{"formula": "gaseous Hf(OMe)4(PMe3)", "case": "name: tetramethoxo(trimethylphosphine)hafnium", "xc": "ωB97X-D3(BJ)", "shortest central atom–ligand distance d(Hf–O) [angstrom]": 1.955, "largest Hf–O separation between centre and ligand [angstrom]": 1.988, "R_Hf–P [angstrom]": 2.776, "smallest ∠(O–Hf–O) [°]": 99, "largest angle subtended at Hf by two O atoms [°]": 117, "smallest ∠(O–Hf–P) [°]": 77}